| compound | space group | system | method | remark | result | experiment |
|---|---|---|---|---|---|---|
| Ba3As2Sb | P-62m | - | HSE06 | - | calculated smallest direct gap 1.039 eV | - |
| tetragonal ScCuMg2Se4 | I-4 | at 6 gigapascals | TASK | - | calculated smallest direct gap 2.695 eV | - |
| orthorhombic TeSeO4 | Ima2 | (100) in-plane biaxial strain of -3% | mTASK | - | calculated smallest direct gap 4.063 eV | - |
| Ag2TeCl6 | R-3 | +0.5% biaxial strain in the (11-20) plane | vdW-DF-C09 | - | calculated smallest direct gap 2.468 eV | - |
| trigonal Hg3Cd5S8 | P3m1 | (11-20) in-plane biaxial strain of +1.6% | PBEsol | doubtful: the gap is so narrow that the bands may be crossed or inverted | calculated smallest direct gap 0.145 eV | - |
| monoclinic C4O2S4 | P2_1/c | at 1.5 gigapascals | r2SCAN+D3(BJ)-ATM | - | calculated smallest direct gap 2.656 eV | - |
| Ga5H9 | I4mm | at 0.5 GPa | GW (G₀W₀@PBEsol) | - | calculated smallest direct gap 4.099 eV; optical transition energy (median) 7.058 eV | - |
| Y2TaN3O | Immm | at 10 GPa | N12-SX | - | calculated smallest direct gap 1.237 eV | - |
| HfTi2S2Se4 | P3m1 | on the lattice of HfZr2S2Se4 | HSE06+D3(BJ) | - | calculated smallest direct gap 0.903 eV | - |
| trigonal ZnS | P3m1 | - | HSE06 | - | calculated smallest direct gap 3.396 eV | ZnS (sphalerite, F-43m): band gap 3.8 eV (p-type) |
| tetragonal Lu2Ba2O5 | P4/mmm | at 20 gigapascals | PBEsol+D3(BJ) | - | calculated smallest direct gap 2.191 eV | - |
| triclinic C6H14N4O4Te2 | P-1 | at 1 gigapascals | HSE06+D3(BJ) | - | calculated smallest direct gap 2.525 eV | - |
| tetragonal Pb5S2SeTe2 | I4mm | at 2 gigapascals | LDA | - | calculated smallest direct gap 0.400 eV | - |
| trigonal CoNaRb2H6 | P-3m1 | sheared by +2.4% between the [0001] and [1-100] axes | HSE06 | - | calculated smallest direct gap 4.181 eV; optical transition energy (median) 8.261 eV; E_strain 0.146 meV/atom; stress in shear 0.113 GPa | - |
| Pb4SSe2Te | P-4m2 | - | ωB97X | - | calculated smallest direct gap 4.564 eV | - |
| C6H12N2PdS4 | P-1 | -1% biaxial strain in the (100) plane | DSH | - | calculated smallest direct gap 5.023 eV | - |